Relaxed structures from a DFT study of interstitial H in amorphous In-Mg oxide (In:Mg = 5:1)

They can include metastable forms and reference structures, such as a clean host or a free molecule. Learned potentials proposed many of the starting structures, and made any amorphous part.

A periodic cell (HIn50Mg10O85, charge +1), relaxed in HSE06:
146
Lattice="12.4123 0 0 0 12.4123 0 0 0 12.4123" pbc="T T T"
In 11.415 2.344 0.25
Mg 2.148 5.244 0.216
O 5.54 10.095 0.164
O 7.115 0.283 0.326
O 5.019 2.788 0.457
Mg 9.399 7.921 0.774
In 3.607 11.02 0.804
O 6.919 4.778 0.895
In 10.154 11.399 0.928
In 2.976 2.195 0.999
O 12.408 11.317 1.078
O 3.785 5.804 1.172
O 9.584 5.884 1.22
In 5.697 6.61 1.323
O 0.829 1.878 1.406
O 7.547 7.811 1.576
O 2.173 9.644 1.632
In 8.861 3.66 1.694
In 0.08 9.231 1.673
In 11.618 5.631 1.809
O 10.356 9.4 1.76
O 11.003 3.477 1.944
O 8.068 10.732 2.019
O 1.244 4.895 2.079
In 6.351 9.544 2.097
O 2.977 0.324 2.343
In 7.661 0.33 2.396
O 7.424 2.357 2.38
In 5.713 3.595 2.373
O 9.838 0.343 2.503
In 0.947 0.057 2.572
O 4.678 10.68 2.571
O 12.167 7.441 2.663
O 3.607 3.34 2.789
Mg 8.233 6.265 2.794
O 4.905 7.986 2.817
In 2.99 5.634 3.032
In 0.425 3.276 3.218
O 6.245 5.628 3.255
In 3.231 9.114 3.322
In 9.077 9.362 3.429
O 8.718 4.549 3.694
O 9.325 7.396 3.945
In 4.298 12.128 3.942
O 12.362 1.377 3.987
O 0.271 11.023 4.006
O 11.665 4.975 4.101
O 2.126 7.461 4.065
O 7.013 9.291 4.192
In 10.841 12.209 4.257
O 6.491 12.351 4.272
Mg 5.972 7.573 4.47
O 5.759 3.047 4.615
In 12.367 6.883 4.644
In 3.646 3.166 4.949
O 3.638 5.311 4.926
O 3.226 10.535 4.88
O 9.566 10.713 4.908
In 7.082 4.521 5.139
O 1.475 3.315 5.195
In 10.072 4.118 5.207
O 3.821 1.089 5.301
In 6.674 1.472 5.735
O 7.052 6.498 5.714
In 7.426 10.685 5.719
O 8.363 2.748 5.829
In 1.391 10.755 5.821
In 2.985 7.065 5.979
In 9.073 7.294 5.989
O 11.246 8.012 6.035
In 0.278 1.766 6.105
O 4.861 8.051 6.127
O 11.029 0.312 6.217
O 1.013 6.279 6.521
O 11.032 2.98 6.608
O 9.472 5.427 6.741
O 8.588 9.127 6.68
O 7.945 0.055 6.843
Mg 10.328 10.088 6.813
O 1.442 0.208 6.902
O 2.204 8.903 6.854
O 3.557 3.147 7.117
In 9.53 1.374 7.229
In 1.904 4.438 7.205
O 12.283 10.3 7.239
In 3.487 0.931 7.344
In 5.766 6.516 7.428
O 6.499 4.466 7.509
In 0.325 8.184 7.481
In 4.284 9.598 7.489
O 6.262 10.424 7.532
O 5.653 1.325 7.569
O 3.714 5.953 7.642
O 0.802 2.771 8.077
O 3.431 11.361 8.163
In 8.374 4.864 8.422
Mg 7.82 9.278 8.438
O 7.46 7.125 8.515
Mg 6.629 12.252 8.538
In 5.18 3.147 8.608
In 0.201 11.925 8.581
In 11.271 3.349 8.698
O 9.182 2.901 8.809
O 10.93 0.704 8.906
O 9.778 10.033 8.88
O 4.28 8.191 9.167
O 1.712 4.882 9.323
O 3.623 1.728 9.408
O 10.818 5.191 9.539
O 0.048 7.893 9.482
In 3.431 6.226 9.697
O 8.114 0.158 9.928
In 1.83 2.638 10.046
O 4.802 4.734 9.987
Mg 9.881 11.808 10.002
In 3.364 12.044 10.146
O 1.355 0.413 10.206
H 11.752 1.703 10.302
In 0.23 5.973 10.317
O 7.013 9.318 10.271
O 12.373 10.555 10.3
O 5.509 11.922 10.278
O 6.517 2.568 10.377
Mg 8.45 2.062 10.49
O 7.939 5.167 10.503
In 10.719 9.089 10.51
O 12.05 2.589 10.613
In 7.488 7.256 10.613
In 4.973 9.007 10.923
In 1.348 8.905 10.987
O 2.091 6.848 11.206
O 3.038 10.095 11.203
O 9.477 7.475 11.263
In 7.323 11.102 11.39
In 6.089 4.291 11.503
In 9.855 5.227 11.492
O 5.674 7.083 11.64
O 9.416 10.527 11.602
Mg 0.2 11.995 11.622
In 5.579 1.163 11.658
O 10.864 0.472 11.895
O 2.28 3.452 11.88
O 9.421 3.165 12.059
O 11.943 5.27 12.134
O 12.112 8.509 12.139
O 3.598 0.413 12.162

A periodic cell (HIn50Mg10O85, charge +1), relaxed in r2SCAN:
146
Lattice="12.4123 0 0 0 12.4123 0 0 0 12.4123" pbc="T T T"
O 7.178 0.343 0.172
H 8.218 3.683 0.211
Mg 2.249 5.431 0.204
O 5.534 10.082 0.152
In 0.11 3.258 0.261
O 5.094 2.755 0.451
Mg 9.406 8.239 0.563
O 6.939 4.838 0.785
In 3.575 11.038 0.813
In 9.967 11.494 0.833
O 12.238 11.673 0.966
In 3.165 2.199 1.11
O 3.918 5.75 1.121
O 9.754 6.199 1.154
In 5.798 6.637 1.211
O 7.593 7.85 1.501
O 1.134 2.112 1.707
O 2.104 9.717 1.657
In 0.009 9.491 1.766
O 11.278 3.623 1.919
In 11.653 5.873 1.913
O 10.342 9.598 1.854
O 8.039 10.777 1.999
O 1.297 5.056 2.077
In 6.351 9.504 2.073
In 9.397 2.808 2.175
In 7.432 0.281 2.332
In 5.836 3.674 2.329
O 2.988 0.273 2.361
O 7.407 2.306 2.434
In 0.907 0.175 2.539
O 9.683 0.634 2.48
Mg 8.402 6.085 2.632
O 4.67 10.62 2.577
O 3.724 3.407 2.833
O 12.158 7.668 2.802
O 4.864 7.866 2.793
In 3.139 5.689 3.01
O 6.441 5.596 3.221
In 3.225 9.073 3.305
In 0.553 3.422 3.383
In 9.078 9.204 3.447
O 8.964 4.342 3.672
O 0.225 11.027 3.875
O 12.242 1.458 3.997
O 9.308 7.233 3.993
In 4.262 12.084 3.97
O 2.158 7.422 4.091
O 7.004 9.201 4.127
O 11.754 5.053 4.198
In 10.759 12.241 4.175
O 6.432 12.293 4.27
Mg 6.006 7.435 4.416
O 5.829 3.042 4.645
In 0.007 6.971 4.724
O 9.535 10.706 4.803
O 3.773 5.328 4.916
O 3.223 10.482 4.898
In 3.733 3.198 5.002
In 7.246 4.451 5.096
O 3.844 1.103 5.3
O 1.512 3.298 5.299
In 10.224 4.133 5.364
In 7.385 10.657 5.628
In 6.66 1.437 5.744
O 7.074 6.399 5.709
In 1.344 10.713 5.743
O 8.399 2.711 5.881
In 3.011 7.002 6.015
In 0.219 1.714 6.144
In 9.039 7.237 6.078
O 4.89 7.986 6.091
O 11.203 8.014 6.109
O 10.981 0.221 6.169
O 1.021 6.253 6.603
O 8.567 9.141 6.586
Mg 10.313 10.09 6.741
O 7.922 0 6.791
O 1.44 0.165 6.812
O 11.04 2.918 6.794
O 2.175 8.866 6.806
O 9.494 5.381 6.856
In 9.505 1.313 7.225
O 3.556 3.103 7.17
O 12.275 10.265 7.202
In 3.463 0.9 7.349
In 1.856 4.365 7.295
In 5.811 6.419 7.41
In 4.25 9.567 7.403
O 6.211 10.398 7.441
In 0.325 8.172 7.535
O 5.626 1.254 7.572
O 6.577 4.386 7.601
O 3.749 5.876 7.658
O 3.365 11.317 8.126
O 0.84 2.645 8.185
O 7.47 7.191 8.411
Mg 7.77 9.268 8.351
In 8.5 4.569 8.514
Mg 6.562 12.145 8.489
In 5.222 3.09 8.625
In 0.278 11.83 8.556
O 10.976 0.604 8.821
O 9.737 9.986 8.811
O 9.174 2.619 9.005
In 11.305 2.807 9.108
O 4.177 8.215 9.124
O 1.742 4.841 9.385
O 3.717 1.684 9.511
O 12.391 7.879 9.538
In 3.446 6.254 9.702
O 10.838 4.832 9.757
Mg 9.838 11.721 9.846
O 8.018 12.324 9.826
O 4.684 4.632 10.021
O 1.396 0.325 10.115
In 1.902 2.552 10.088
In 3.322 11.939 10.145
O 6.94 9.277 10.173
O 5.432 11.791 10.249
In 0.194 5.916 10.259
O 12.219 10.63 10.345
O 6.597 2.506 10.377
O 7.945 5.137 10.492
In 7.487 7.234 10.495
In 10.681 9.068 10.457
Mg 8.528 1.623 10.817
O 12.265 2.247 10.942
In 4.93 9.016 10.868
O 9.5 7.396 11.111
In 1.243 8.968 11.114
O 2.059 6.895 11.201
O 3.003 10.062 11.257
Mg 12.19 0.118 11.406
In 6.082 4.27 11.439
In 7.293 10.988 11.37
In 5.52 1.126 11.524
O 5.635 7.065 11.517
O 10.182 0.345 11.582
In 9.812 5.276 11.633
O 9.229 10.075 11.796
O 2.179 3.507 12.006
O 3.582 0.44 12.169
O 12.082 5.301 12.205
O 12.012 8.569 12.267
O 9.074 3.247 12.393

A periodic cell (HIn50Mg10O85, charge +1), relaxed in HSE06:
146
Lattice="12.4123 0 0 0 12.4123 0 0 0 12.4123" pbc="T T T"
O 7.156 0.305 0.205
H 8.217 3.701 0.214
Mg 2.252 5.426 0.201
O 5.53 10.072 0.158
In 0.12 3.26 0.258
O 5.077 2.744 0.446
Mg 9.376 8.242 0.569
O 6.901 4.831 0.76
In 3.576 11.035 0.811
In 9.971 11.485 0.837
O 12.229 11.664 0.976
In 3.157 2.189 1.109
O 3.891 5.805 1.147
O 9.759 6.193 1.147
In 5.796 6.634 1.225
O 7.585 7.85 1.52
O 1.132 2.108 1.702
In 0.013 9.467 1.736
O 2.103 9.73 1.67
O 11.277 3.616 1.909
In 11.655 5.86 1.905
O 10.351 9.586 1.854
O 8.05 10.776 2.027
O 1.289 5.032 2.091
In 6.356 9.515 2.083
In 9.4 2.806 2.17
In 5.835 3.657 2.299
O 2.979 0.273 2.358
In 7.446 0.279 2.354
O 7.415 2.306 2.426
In 0.905 0.171 2.536
O 9.686 0.631 2.493
Mg 8.414 6.103 2.635
O 4.676 10.638 2.567
O 3.743 3.398 2.822
O 12.178 7.646 2.787
O 4.904 7.898 2.804
In 3.115 5.665 3.018
O 6.454 5.569 3.199
In 3.236 9.071 3.292
In 0.532 3.411 3.382
In 9.082 9.226 3.45
O 8.985 4.339 3.675
O 0.226 11.058 3.898
O 12.247 1.457 3.99
O 9.288 7.26 3.998
In 4.254 12.086 3.964
O 2.179 7.423 4.085
O 7.019 9.235 4.146
O 11.749 5.052 4.207
In 10.772 12.235 4.182
O 6.427 12.314 4.277
Mg 6.03 7.477 4.434
O 5.823 3.035 4.653
In 0.029 6.962 4.711
O 9.553 10.702 4.821
O 3.74 5.309 4.912
O 3.193 10.49 4.855
In 3.729 3.187 4.994
In 7.245 4.445 5.025
O 3.82 1.097 5.293
O 1.502 3.289 5.291
In 10.22 4.158 5.384
O 7.074 6.37 5.696
In 1.35 10.726 5.746
In 7.406 10.669 5.65
In 6.66 1.449 5.756
O 8.382 2.74 5.896
In 3.027 7.005 6.007
In 0.216 1.719 6.138
In 9.034 7.234 6.071
O 4.899 7.988 6.108
O 11.23 7.993 6.102
O 10.98 0.261 6.156
O 1.048 6.255 6.585
O 8.576 9.128 6.6
O 7.924 0.022 6.788
O 1.429 0.168 6.827
O 11.038 2.926 6.785
O 2.189 8.869 6.805
Mg 10.326 10.047 6.751
O 9.49 5.398 6.878
In 9.51 1.328 7.21
O 3.544 3.105 7.156
O 12.285 10.264 7.197
In 3.46 0.897 7.34
In 1.85 4.36 7.283
In 5.819 6.396 7.394
In 4.265 9.55 7.446
O 6.22 10.401 7.444
In 0.346 8.169 7.522
O 5.617 1.261 7.568
O 6.555 4.383 7.649
O 3.77 5.894 7.653
O 3.399 11.323 8.125
O 0.823 2.661 8.19
O 7.426 7.211 8.414
Mg 7.762 9.27 8.358
In 8.474 4.544 8.498
Mg 6.549 12.154 8.498
In 5.189 3.086 8.627
In 0.26 11.832 8.555
O 10.967 0.606 8.815
O 9.739 9.976 8.826
O 9.182 2.622 8.996
In 11.304 2.807 9.115
O 4.141 8.227 9.164
O 1.74 4.855 9.36
O 3.681 1.684 9.479
O 12.406 7.871 9.521
In 3.438 6.244 9.684
O 10.869 4.821 9.791
Mg 9.832 11.72 9.841
O 8.012 12.318 9.834
O 4.672 4.628 10.03
O 1.393 0.31 10.107
In 1.883 2.538 10.082
In 3.326 11.944 10.142
O 6.929 9.279 10.182
In 0.209 5.915 10.264
O 12.218 10.623 10.33
O 5.43 11.818 10.26
O 6.586 2.492 10.387
O 7.959 5.142 10.473
In 7.488 7.235 10.485
In 10.684 9.073 10.47
Mg 8.525 1.623 10.786
O 12.265 2.244 10.948
In 4.931 8.996 10.895
O 9.491 7.405 11.116
In 1.259 8.962 11.076
O 2.066 6.886 11.188
O 3.002 10.064 11.258
Mg 12.184 0.104 11.402
In 6.09 4.264 11.412
In 7.289 10.985 11.368
O 5.665 7.071 11.537
O 10.179 0.328 11.585
In 5.533 1.115 11.556
In 9.815 5.286 11.623
O 9.221 10.072 11.811
O 2.176 3.5 11.996
O 3.587 0.43 12.17
O 12.105 5.303 12.213
O 12.042 8.581 12.239
O 9.071 3.271 12.403

A periodic cell (HIn50Mg10O85, charge -1), relaxed in r2SCAN:
146
Lattice="12.4123 0 0 0 12.4123 0 0 0 12.4123" pbc="T T T"
In 11.465 2.342 0.105
O 5.511 10.128 0.129
Mg 2.147 5.291 0.196
O 7.267 0.355 0.266
H 1.799 11.747 0.347
O 5.114 2.847 0.521
In 3.443 10.999 0.725
Mg 9.371 7.894 0.751
O 6.976 4.839 0.934
In 10.034 11.417 0.922
In 3.05 2.223 1.023
O 3.779 5.852 1.153
O 9.562 5.878 1.228
O 12.146 11.316 1.233
In 5.69 6.649 1.315
O 0.854 1.898 1.371
O 7.525 7.845 1.574
O 2.085 9.498 1.634
In 8.897 3.608 1.69
O 10.254 9.357 1.748
In 11.604 5.63 1.807
In 12.393 9.242 1.751
O 11.035 3.464 1.865
O 1.242 4.916 2.047
O 7.995 10.749 1.984
In 6.26 9.576 2.068
In 7.623 0.35 2.397
O 7.41 2.373 2.407
In 5.759 3.681 2.443
In 0.967 0.043 2.489
O 9.769 0.421 2.475
O 2.976 0.52 2.501
O 4.537 10.694 2.502
O 12.098 7.427 2.714
O 3.627 3.415 2.809
Mg 8.202 6.221 2.777
O 4.847 8.002 2.806
In 2.989 5.651 3.023
In 0.45 3.232 3.153
O 6.232 5.709 3.276
In 3.166 9.109 3.338
In 8.983 9.308 3.392
O 8.714 4.515 3.694
In 4.278 12.121 3.945
O 12.325 1.339 3.963
O 9.259 7.357 3.957
O 0.308 10.974 3.982
O 11.694 4.903 4.087
O 2.083 7.449 4.109
O 6.926 9.287 4.162
In 10.835 12.176 4.16
O 6.469 12.324 4.239
Mg 5.925 7.529 4.446
O 5.795 3.149 4.65
In 12.375 6.819 4.67
O 9.504 10.727 4.802
O 3.618 5.316 4.929
O 3.262 10.516 4.946
In 3.669 3.172 4.951
O 1.489 3.242 5.167
In 10.106 4.025 5.173
In 7.176 4.547 5.307
O 4.081 1.102 5.379
In 6.572 1.459 5.722
O 7.022 6.565 5.749
In 7.381 10.677 5.675
O 8.35 2.668 5.798
In 1.368 10.708 5.821
In 2.97 7.035 6.022
In 9.068 7.324 6.018
O 11.228 7.934 6.032
In 0.243 1.706 6.091
O 4.826 8.066 6.092
O 10.963 0.157 6.186
O 11.011 2.898 6.636
O 9.358 5.358 6.611
O 0.995 6.23 6.56
O 8.635 9.209 6.656
O 7.905 0.013 6.816
Mg 10.289 10.372 6.812
O 1.467 0.181 6.853
O 2.166 8.877 6.9
O 3.576 3.145 7.114
In 9.479 1.345 7.17
In 1.856 4.362 7.194
O 12.261 10.296 7.261
In 3.488 0.954 7.387
In 4.266 9.624 7.435
In 5.792 6.589 7.499
In 0.253 8.176 7.51
O 6.251 10.417 7.521
O 5.689 1.35 7.636
O 6.58 4.505 7.557
O 3.755 5.901 7.63
O 0.831 2.665 8.057
O 3.417 11.37 8.19
Mg 7.87 9.313 8.425
In 8.536 4.839 8.469
O 7.593 7.173 8.482
Mg 6.647 12.246 8.532
In 5.218 3.185 8.625
In 0.266 11.926 8.621
O 10.946 0.711 8.822
O 9.131 2.799 8.812
In 11.276 2.961 8.905
O 9.788 10.112 8.883
O 4.453 8.107 9.055
O 1.75 4.854 9.284
O 3.646 1.754 9.437
O 10.684 5.056 9.459
O 12.38 7.815 9.508
In 3.427 6.218 9.672
O 8.136 0.147 9.901
O 4.843 4.772 9.991
In 1.837 2.641 10.117
Mg 9.94 11.873 10.06
O 1.382 0.414 10.22
In 0.16 5.806 10.212
O 7.026 9.322 10.241
In 3.395 12.071 10.191
O 12.396 10.544 10.31
O 5.538 11.918 10.258
O 6.531 2.603 10.392
Mg 8.426 2.029 10.522
O 7.918 5.17 10.521
In 10.712 9.097 10.505
In 7.493 7.258 10.581
O 12.256 2.995 10.726
In 4.985 9.006 10.865
In 1.318 8.85 11.031
O 3.077 9.998 11.08
O 2.074 6.823 11.168
O 9.475 7.471 11.243
In 7.313 11.101 11.373
In 9.842 5.221 11.495
In 6.091 4.324 11.551
O 5.671 7.088 11.621
O 9.387 10.509 11.589
In 5.649 1.202 11.677
Mg 0.249 11.959 11.706
O 10.863 0.442 11.812
O 2.452 3.512 11.905
O 9.406 3.143 12.028
O 11.9 5.45 12.122
O 3.766 0.494 12.191
O 12.06 8.569 12.18

A periodic cell (HIn50Mg10O85, charge -1), relaxed in HSE06:
146
Lattice="12.4123 0 0 0 12.4123 0 0 0 12.4123" pbc="T T T"
In 11.467 2.336 0.104
O 5.5 10.119 0.135
Mg 2.178 5.28 0.191
O 7.231 0.328 0.286
H 1.799 11.759 0.361
O 5.106 2.841 0.516
In 3.437 10.993 0.723
Mg 9.344 7.881 0.762
O 6.953 4.838 0.913
In 10.051 11.404 0.931
In 3.043 2.208 1.026
O 3.775 5.876 1.173
O 9.559 5.866 1.23
In 5.695 6.645 1.327
O 12.152 11.292 1.25
O 0.844 1.893 1.387
O 7.513 7.843 1.596
In 8.902 3.636 1.682
In 12.395 9.213 1.714
O 10.253 9.339 1.741
O 2.078 9.501 1.652
O 11.034 3.472 1.845
In 11.612 5.625 1.782
O 1.24 4.902 2.048
O 7.987 10.745 1.999
In 6.255 9.586 2.075
In 7.631 0.353 2.399
O 7.432 2.381 2.379
In 5.764 3.665 2.426
In 0.958 0.042 2.498
O 9.767 0.375 2.493
O 2.96 0.527 2.511
O 4.533 10.704 2.495
O 12.115 7.407 2.696
O 3.644 3.408 2.803
Mg 8.204 6.229 2.799
O 4.869 8.017 2.817
In 2.983 5.626 3.025
In 0.429 3.226 3.152
O 6.237 5.687 3.267
In 3.171 9.102 3.33
In 8.979 9.327 3.386
O 8.725 4.52 3.707
In 4.268 12.123 3.939
O 12.303 1.351 3.968
O 9.244 7.386 3.959
O 0.306 11.02 4.017
O 11.693 4.895 4.093
O 2.104 7.435 4.105
O 6.932 9.314 4.179
In 10.84 12.167 4.179
O 6.46 12.352 4.231
Mg 5.947 7.557 4.455
O 5.79 3.135 4.643
In 12.409 6.799 4.65
O 9.507 10.72 4.811
In 3.665 3.163 4.945
O 3.603 5.3 4.924
O 3.233 10.522 4.906
O 1.488 3.226 5.162
In 10.105 4.056 5.198
In 7.162 4.538 5.271
O 4.054 1.097 5.376
In 6.574 1.463 5.723
O 7.039 6.547 5.733
In 7.402 10.677 5.694
O 8.336 2.688 5.808
In 1.376 10.722 5.829
In 2.99 7.029 6.018
In 9.09 7.335 6.008
O 11.265 7.89 6.013
In 0.236 1.706 6.088
O 4.838 8.065 6.11
O 10.946 0.162 6.195
O 1.031 6.219 6.546
O 11.002 2.891 6.627
O 9.383 5.389 6.64
O 8.659 9.203 6.677
O 7.902 0.027 6.812
Mg 10.291 10.395 6.837
O 1.453 0.185 6.871
O 2.174 8.876 6.884
O 3.569 3.151 7.107
In 9.476 1.356 7.162
In 1.847 4.35 7.187
O 12.267 10.294 7.259
In 3.485 0.953 7.38
In 5.812 6.569 7.474
In 0.269 8.176 7.487
In 4.279 9.607 7.475
O 6.261 10.417 7.521
O 5.682 1.361 7.626
O 6.583 4.5 7.559
O 3.792 5.921 7.631
O 0.813 2.679 8.054
O 3.446 11.374 8.182
Mg 7.861 9.317 8.433
In 8.531 4.821 8.457
O 7.548 7.194 8.489
Mg 6.638 12.257 8.536
In 5.204 3.188 8.618
In 0.251 11.926 8.627
O 10.942 0.71 8.825
O 9.139 2.8 8.806
In 11.277 2.957 8.912
O 9.786 10.118 8.904
O 4.399 8.133 9.098
O 1.748 4.861 9.271
O 3.623 1.756 9.414
O 10.703 5.044 9.465
O 12.4 7.815 9.481
In 3.428 6.212 9.658
O 8.131 0.157 9.913
O 4.829 4.76 9.999
In 1.829 2.632 10.119
Mg 9.934 11.885 10.071
O 1.389 0.399 10.211
In 0.167 5.816 10.204
In 3.4 12.073 10.185
O 7.016 9.328 10.254
O 12.395 10.542 10.302
O 5.537 11.938 10.263
O 6.519 2.599 10.397
Mg 8.417 2.045 10.509
O 7.927 5.178 10.497
In 10.708 9.112 10.518
In 7.49 7.262 10.576
O 12.256 2.969 10.728
In 4.982 8.996 10.89
In 1.327 8.845 10.992
O 3.069 10.001 11.09
O 2.081 6.816 11.152
O 9.46 7.483 11.249
In 7.31 11.108 11.368
In 6.092 4.316 11.538
In 9.842 5.222 11.477
O 5.692 7.095 11.636
O 9.385 10.528 11.598
In 5.647 1.199 11.69
Mg 0.258 11.946 11.707
O 10.882 0.436 11.838
O 2.443 3.493 11.911
O 9.407 3.153 12.023
O 11.88 5.47 12.101
O 12.081 8.577 12.147
O 3.765 0.488 12.188

A periodic cell (HIn50Mg10O85, charge -1), relaxed in r2SCAN:
146
Lattice="12.4123 0 0 0 12.4123 0 0 0 12.4123" pbc="T T T"
In 11.511 2.396 0.081
Mg 2.144 5.305 0.186
O 5.421 9.833 0.224
H 8.644 0.393 0.42
O 5.037 2.818 0.462
O 6.26 12.363 0.593
Mg 9.435 7.995 0.759
In 3.738 11.075 0.793
O 6.953 4.796 0.907
In 10.132 11.569 0.876
In 3.007 2.25 1.017
O 3.796 5.833 1.133
O 12.401 11.41 1.053
O 9.591 5.909 1.227
In 5.709 6.634 1.293
O 0.885 1.915 1.397
O 7.559 7.804 1.543
O 2.173 9.749 1.636
In 8.924 3.606 1.688
In 0.071 9.336 1.709
In 11.627 5.679 1.806
O 10.362 9.501 1.759
O 11.066 3.481 1.86
O 8.013 10.68 2.003
O 1.262 4.944 2.052
In 6.321 9.5 2.145
In 7.631 0.312 2.242
O 7.431 2.348 2.337
O 3.054 0.385 2.378
In 5.761 3.627 2.391
In 1.009 0.069 2.545
O 9.842 0.342 2.619
O 4.655 10.634 2.631
O 12.156 7.504 2.669
O 3.632 3.399 2.803
Mg 8.247 6.244 2.761
O 4.844 7.931 2.84
In 3.024 5.68 3.01
In 0.455 3.277 3.163
O 6.278 5.664 3.264
In 3.204 9.138 3.329
In 9.078 9.378 3.406
O 8.75 4.524 3.684
O 9.344 7.392 3.915
O 0.008 1.369 3.983
O 0.335 10.972 3.97
In 4.343 12.128 3.964
O 11.695 4.975 4.07
O 2.102 7.482 4.08
O 7.01 9.223 4.213
In 10.888 12.164 4.263
O 6.519 12.309 4.272
Mg 5.938 7.49 4.457
O 5.804 3.083 4.625
In 12.357 6.906 4.641
O 3.685 5.346 4.905
O 9.581 10.681 4.934
In 3.686 3.199 4.952
O 3.294 10.521 4.971
O 1.503 3.338 5.181
In 10.13 4.072 5.187
In 7.164 4.518 5.231
O 3.933 1.117 5.329
In 6.65 1.439 5.723
O 7.041 6.518 5.738
In 7.421 10.667 5.709
O 8.383 2.684 5.785
In 1.41 10.73 5.836
In 2.983 7.049 5.992
In 9.053 7.312 5.966
O 11.218 8.011 6.049
In 0.29 1.776 6.096
O 4.859 8.044 6.098
O 11.072 0.258 6.232
O 0.992 6.267 6.518
O 9.411 5.397 6.639
O 11.035 2.958 6.652
O 8.579 9.132 6.709
Mg 10.309 10.116 6.826
O 7.937 0.016 6.875
O 1.46 0.202 6.862
O 2.187 8.876 6.885
O 3.581 3.147 7.121
In 9.51 1.364 7.162
In 1.867 4.399 7.185
O 12.274 10.285 7.234
In 3.485 0.955 7.365
In 4.288 9.615 7.401
O 6.589 4.48 7.53
In 5.797 6.546 7.484
In 0.295 8.163 7.512
O 6.263 10.421 7.548
O 5.678 1.315 7.601
O 3.744 5.911 7.611
O 0.84 2.694 8.059
O 3.411 11.353 8.105
In 8.532 4.865 8.467
O 7.528 7.17 8.528
Mg 7.832 9.307 8.478
In 0.153 11.95 8.542
In 5.234 3.163 8.596
Mg 6.619 12.223 8.587
O 9.11 2.818 8.811
O 10.863 0.736 8.85
In 11.262 2.992 8.905
O 9.779 10.112 8.878
O 4.383 8.132 9.059
O 1.755 4.884 9.26
O 3.68 1.725 9.461
O 10.675 5.077 9.468
O 12.38 7.803 9.502
In 3.434 6.216 9.666
O 4.824 4.74 9.945
O 8.039 0.153 10.069
O 1.338 0.426 10.109
In 1.855 2.645 10.081
Mg 9.861 11.874 10.075
In 3.295 11.971 10.105
In 0.162 5.79 10.215
O 7.018 9.355 10.326
O 12.409 10.535 10.256
O 5.438 11.846 10.278
O 6.495 2.566 10.411
Mg 8.415 2.074 10.533
O 7.919 5.168 10.522
In 10.714 9.118 10.508
In 7.493 7.27 10.629
O 12.284 3.056 10.699
In 4.95 8.975 10.854
In 1.318 8.842 10.992
O 3.024 10.041 11.129
O 2.086 6.828 11.165
O 9.486 7.488 11.257
In 6.067 4.33 11.517
In 9.842 5.255 11.506
In 5.402 1.183 11.57
O 5.649 6.996 11.579
O 9.408 10.502 11.609
In 7.275 11.126 11.562
Mg 0.264 12.004 11.568
O 10.965 0.508 11.733
O 2.423 3.53 11.878
O 9.435 3.172 12.024
O 3.401 0.419 12.113
O 11.919 5.457 12.131
O 12.082 8.583 12.182
